First-principles data

compound	symmetry	theory	remark	maximum atomic magnetic moment μ_max [μ_B]	magnetic polarization J [T]	abs(P(EF)) [%]	ferromagnetic stabilization energy relative to the lowest competing magnetic order [meV per magnetic atom]
ScZr	Pm3̄m	r2SCAN	the magnetic order is undecided	0.37	0.00	0.0	-1